HSE predicts that Fe on Ga's site next to interstitial N in wurtzite GaN (P63mc) (charge -1, spin 3/2, about Cs symmetry, nucleus: Ga with 4 N at 1.86 to 1.94 Å, 3.35 Å from the atom with the most spin, mean of 2 alike) has a ⁶⁹Ga nuclear quadrupole coupling eQV_zz/h of -14.8 MHz, a η_EFG of 0.44, a local spin population from Voronoi analysis of 0.001 electrons, a spin-up minus spin-down s occupation in the atom's PAW sphere of 0.003 electrons, a local p-channel spin population (PAW-sphere projection) of 0.003 electrons and a d-orbital spin population in the atom's PAW sphere of -0.002 electrons.